{"compound": "Ir(111), with a quarter layer of O in fcc hollows (2×2)", "system": "surface Ir atom (bonded to 9 Ir, and to F of the adsorbate; 1.2 Å below the adsorbate-free surface's top heavy atom; one of 2 alike) beside reacted SF4 (split into F2OS (with O from the slab, on Ir) and 2 × F (on Ir)), coverage 0.98 per nm²", "method": "r2SCAN on r2SCAN+rVV10 geometries", "remark": "other products may be lower", "ground-state QTAIM charge of Ir [e]": 0.32, "atoms-in-molecules (AIM) charge on Ir with the core vacancy present and its charge counted [e]": 0.14, "difference between the highest and lowest initial-state Ir 4f7/2 shifts of like atoms [eV]": 0.20}